| crystal | symmetry | case | functional | remark | result |
|---|---|---|---|---|---|
| beta-Si3N4 | P63/m | B on Si's site next to Ti on Si's site, in its lowest form at each charge | DD-r2SCAN | the supercell may bias an open shell's anisotropy; not checked against measurements | rate of change of formation energy with (001) in-plane biaxial tensile strain at charge 0 -40 meV/%; strain sensitivity of the defect formation energy under [100] uniaxial tensile stress, signed minimum over orientations (q = 0) -65 meV/%; highest slope of formation energy vs. tensile strain among defect orientations, uniaxial stress along [100], charge 0 20 meV/% |
| alpha-Al2O3 | R-3c, No. 167 | La-on-Al substitution (LaAl), most favourable atomic arrangement for each defect charge | DD-r2SCAN | the supercell may bias an open shell's anisotropy; not checked against measurements | strain derivative of the defect formation energy, dE_f/dε, for biaxial tension in the (001) plane, q = +2, EF at the VBM -438 meV/%; strain derivative of the defect formation energy for uniaxial stress along [100] (tensile strain positive), charge state +2, EF at the VBM, minimum over defect orientations -184 meV/%; max. dE_f/dε over orientations (uniaxial stress ∥ [100], tensile ε > 0, q = +2, EF = E_VBM) -117 meV/% |